| crystal | symmetry | case | theory | result |
|---|---|---|---|---|
| diniobium carbide (Nb<sub>2</sub>C) | No. 164 | (10-10) slab, 5.4 Å slab | PBE | average nearest-neighbor distance 2.127 angstrom; separation of the film's two opposite outermost atomic planes 3.999 angstrom; shortest interatomic distance 2.096 angstrom |
| palladium (Pd) | - | (001) slab, slab thickness of about 14 Å | PBEsol | density of states N(E) averaged over approximately E<sub>F</sub> ± 0.2 eV 2.282 states/eV per atom |
| MoVS<sub>2</sub>Se<sub>2</sub> | No. 156 | Sb<sub>Se</sub> center (next to 3 Mo), sublattice concentration 1/8 | PBE+D3(BJ) | density of states N(E) averaged over approximately E<sub>F</sub> ± 0.4 eV 0.477 states/eV per atom; electron spin polarization in an energy window around E<sub>F</sub> -17.95 %; total spin moment m<sub>s</sub> of the cell 3.055 μ_B; maximum site-projected spin moment 0.744 μ_B |
| BiSb<sub>5</sub>Te<sub>9</sub> | No. 8 | two-dimensional structure, 2L | HSEsol | theoretical E<sub>g</sub> (direct) 0.742 eV |